According to PBEsol ΔSCF on r2SCAN geometries, a Ti atom (bonded to 1 H at 1.76 Å and 6 N at 2.12 to 2.20 Å; bonded to the added H; 4.2 Å into the electrode from the electrode's outer plane against the amorphous HfO2) at interstitial H (3.2 Å into the electrode from the electrode's outer plane against the amorphous HfO2) in a stack of MIM capacitor with TiN(001) electrodes, amorphous HfO<sub>2</sub> and amorphous SiO<sub>2</sub> dielectrics and 1.7 added O per nm² (remark: atoms' shifts narrowly missed their lab check; one small model of the interface; the stack has a lower, rebuilt form) has a Ti 2p3/2 core-electron binding energy (CEBE) from the Fermi level, with one-line calibration to experiment of 455.45 eV, a Ti 2p XPS chemical shift from the mean line of the electrode interior in the defect-free stack of -0.12 eV, an initial-state contribution to the Ti 2p core-level shift relative to the mean line position inside the electrode without the defect of -0.07 eV and a Ti 2p final-state shift vs. the mean peak position in the electrode interior in the absence of the defect of -0.05 eV.
At the RPBE on r2SCAN geometries level, vacancy-mediated migration of lanthanum in Ni<sub>3</sub>Si [No. 221] (substituting for Ni, as a complex with a vacant Ni site) (remark: not checked against measurements; an upper bound; activation energies built on it missed their lab check) shows an activation energy for migration in three dimensions of 2.36 eV and a peak energy of the highest impurity–vacancy exchange step, measured from the most strongly bound impurity–vacancy pair of 2.19 eV.
At the r2SCAN+rVV10 level, the etch step (*O)3SiF + HF(g) + H2O(g) → (*O)2SiF2 + *OH + H2O(g) (HF breaking the Si-O back bond, with H2O as the proton's relay) on SiO<sub>2</sub> (amorphous, F coverage 4.1 nm⁻²) (Si site with initial bond lengths Si-F 1.56 Å and Si-O 1.61, 1.62, 1.64 Å, breaking the 1.64 Å bond, 1.45 nm² cell) (remark: one patch of a glass that a learned potential made; one site of one small amorphous model; the surface is metastable, as it has a lower form; charges from the smooth valence density) shows a Bader charge on the reacting Si in the TS of 3.28 e and a Bader charge on the reacting F in the TS of -0.83 e.
According to r2SCAN+rVV10, one He atom in Y<sub>2</sub>O<sub>3</sub> with an amorphous structure (lowest-energy site in one cell, centered 1.78 Å from the nearest atom of the pristine glass, shortest contact He–O 2.42 Å) (remark: not checked against measurements; a learned potential made the glass; bonds of the glass change; counted from a lower form of the glass) has an energy of solution from the gas phase (negative if energetically favourable) of 0.24 eV and an E<sub>sol</sub>(with ZPE) − E<sub>sol</sub>(without ZPE) of 0.05 eV.
At the RPBE ΔSCF on r2SCAN+rVV10 geometries level, a surface Ir atom (bonded to 9 Ir, and to C of the adsorbate; 1.1 Å below the adsorbate-free surface's top heavy atom) beside reacted Co(CO)3(NO) (split into C2CoNO3 (on Ir) and CO (on Ir and O)) on Ir(111), with a quarter layer of O in fcc hollows (2×2) (coverage 0.98 per nm²) (remark: its lab check passed, but had no case like this; other products may be lower) shows an E<sub>B</sub>(Ir 4f7/2) (E<sub>F</sub> = 0, calibrated to one experimental line) of 60.74 eV and an Ir 4f7/2 relative binding energy (substrate line set to zero) of -0.07 eV.
According to RPBE//r2SCAN+rVV10, the removal of one surface atom as NbCl5(g) on initially bare NbN(100), after replacing 5.2 N per nm² by 3 Cl each (0.78 nm² cell) (remark: not checked against measurements; a rebuilt layer, which a real surface needn't reach; an upper bound; r2SCAN+rVV10's magnetism here may be an artefact; the slab may be too thin) has a ΔE<sub>removal</sub> at the most favorable site found, with any ligands drawn from the surface of 0.45 eV.
At the PBEsol on r2SCAN geometries level, the recoil ejection of AlF3 from the surface of fluorinated α-phase Al<sub>2</sub>O<sub>3</sub>(0001), 15.3 bridging fluorine atoms per square nanometre (whole-group outward normal kick of AlF<sub>3</sub> (shared ligands counted), surface bonds 3 Al-O + 3 F-Al, Al depth 0.84 Å below the highest atom, 1.37 nm² cell at 0 K) (remark: not checked against measurements) shows an E<sub>removal</sub> (neutral AlF<sub>3</sub> to infinite separation, unrelaxed) of 8.39 eV.
At the r2SCAN level, (10-10) cleavage with P replacing N atoms at the fracture plane in GaN [No. 186] (B4 structure, planar density of phosphorus atoms 1.51/nm², equivalent to 1 in 4 primitive cells of the plane, zero net cell charge, atomic layers 1.84 Å apart at the cleavage plane, each half ending in Ga and N) (remark: not checked against measurements) shows an E<sub>seg</sub> per P atom (bulk → relaxed cleavage surface, negative values weaken cohesion) of -2.18 eV, a relative change in relaxed work of separation with respect to the pure crystal of -14.2 % and a Griffith work of fracture after relaxation (both fracture surfaces together) of 3.18 J m⁻².